Calculated properties

β-Si3N4 (P63/m), Al–Si complex (Al_Si–Si_N), charge +2, on the N site with 3 Si at 1.73 Å, atom: Si with 2 N at 1.92 to 1.98 Å and 2 Si at 2.25 to 2.33 Å, part of the defect by PBEsol ΔSCF on r2SCAN geometries (remark: such values missed their lab check; the frozen core may make Si's shifts 10 to 20% too large) => Si 2p core-level shift relative to the perfect crystal 0.29 eV
reaction NH* → H* + N* on Mo/N-terminated β-Mo2N(001) by RPBE//rev-vdW-DF2 (remark: not checked against measurements) => ΔE of reaction with adsorbates at infinite separation 0.01 eV